First-principles data

Sb_1 on Au(111) by r2SCAN+rVV10 -> distance to the nearest Au atom (at the easiest hop's saddle) 2.60 Å, height above the clean surface's outermost atom (at the easiest hop's saddle) 1.95 Å, Bader charge (at the easiest hop's saddle) 0.52 e, magnitude of its Hirshfeld spin moment (at the easiest hop's saddle) 0.00 μB